{"compound": "hydroxylated α-cristobalite SiO2(101) (single silanols, 4.9 OH/nm²)", "system": "reaction O-SiH3* + MeNH2 → O-SiH2(NHMe)* + H2 (co-reactant's ligand exchange; following O-H* + SiH3(NiPr2) → O-SiH3* + HNiPr2; the grafted Si is bonded to one O of the surface), cell area 1.63 nm²", "method": "r2SCAN+rVV10", "E_HOMO (slab, vs. vacuum, after reaction, any gas product removed) [eV]": -6.62, "lowest unoccupied energy level of the product slab with respect to vacuum, without any gaseous by-product [eV]": -1.17, "outward dipole moment change Δμ per cell after the reaction step, relative to the surface before it, excluding any gas-phase product [e Å]": 0.38}